Calculated properties

HSE06 predicts that CaIn2O4 in Fd-3m has an electron effective mass of 0.32 m₀.
PBEsol predicts that MgZnSSe in R3m has a lowest optical phonon frequency at Γ (imaginary shown as negative) of 67.42 cm⁻¹, an orientation-averaged phonon thermal conductivity at 300 K of 14.14 W/mK, a κL (⊥ c, 300 K) of 15.23 W/mK, a c-axis phonon thermal conductivity κph at T = 300 K of 11.97 W/mK and a direction-averaged lattice contribution to the thermal conductivity at 300 K with every element isotopically pure of 14.77 W/mK.
TM predicts that InGe in Fd3̄m has a formation energy from the elements of 0.19 eV/atom.
rMS-RPBEl gives BaS₂ in I4/mcm a formation energy from the elements of -1.40 eV/atom.
r2SCAN predicts that MgGaAlS3Te in P1 has an electron effective mass of 0.32 m₀.
r2SCAN gives Zn₃Si in Pmmm an average volume per atom of 14.6 A^3/atom.
PBEsol gives NaLiNb2O4 in P-3m1 (1 + 1 superlattice) a formation energy from the elements of -2.44 eV/atom.
r2SCAN gives Zr₄TeS₃ in Pmm2 an average volume per atom of 19.5 A^3/atom.